Within DSH, Li2ZnSiSe2S2 (space group C2, no. 5) is found to have a calculated minimum direct band gap of 4.711 eV.

Mg2GaBiO6 (space group R3, no. 146) (-3% biaxial strain in the (10-10) plane) was studied in SevenNet-l3i5 (machine-learned potential), where its atomic volume equals 11 Å3/atom.

Hg2OS (space group Cm, no. 8) was studied in HISS, where its atomic volume equals 21 Å3/atom.

Within LDA, Ni6In2N (space group Fm-3m) is found to have a heat of formation of -0.2 eV/atom.

Within GW (G0W0 from HSE06), Pb4SnS3Se2 (space group Imm2, no. 44) (-1% biaxial strain in the (100) plane) is found to have a calculated minimum direct band gap of 0.378 eV.

Within rVV10, Zr3S5Te (space group P3m1, no. 156) (at 3 GPa) is found to have a frequency of the lowest Γ-point optical mode (negative values denote imaginary frequencies) of 31.19 cm-1.

Within r2SCAN, AlIn3P4 (space group Cm, no. 8) is found to have a Voigt–Reuss–Hill shear modulus of 37.53 GPa, a Young's modulus (Voigt–Reuss–Hill average) of 96.11 GPa, a highest zone-center phonon frequency of the computed cell of 397.0 cm-1, an excess enthalpy over a mechanical mixture of P63mc InP and P63mc AlP of 16.95 meV/atom, a Hill-averaged Poisson ratio of 0.281 and an empirically estimated Vickers hardness of 5.667 GPa.

H3SBr (space group R3m, no. 160) (+3% uniaxial strain along [1-100]) was studied in HSE06+BSE, where its E_b^exc of the direct-exciton ground state equals 0.767 eV, its E_X (lowest bright state) equals 4.894 eV and its n_BSE(589 nm) equals 2.200.

M-YTaO4 (space group C2/c) was studied in HSE06, where its frequency of the lowest Γ-point optical mode (negative values denote imaginary frequencies) equals 116.9 cm-1.

Within HSE06, Sc2GaN3 (space group I4/mmm) is found to have an atomic volume of 11 Å3/atom.

Within r2SCAN, SrCuRuGe2 (space group I-4m2, no. 119) is found to have a DOS within ~0.2 eV of E_F of 0.590 states/eV per atom, a ħω_p (directional average) of 4.015 eV, a bare in-plane plasma frequency ω_p,ab of 4.385 eV, a ħω_p,c of 3.146 eV, a ⟨ρλ⟩ (orientational average) of 14.07 10⁻¹⁶ Ω m² and an ab-plane ρ × λ of 11.43 10⁻¹⁶ Ω m².

Within PBEsol, PtRhCu2 (space group Fm-3m, no. 225) is found to have an atomic volume of 13 Å3/atom.